{"compound": "LuYMn2Co8", "space_group": "P6/mmm", "method": "r2SCAN meta-GGA", "net magnetization [Bohr magnetons per atom]": 1.60}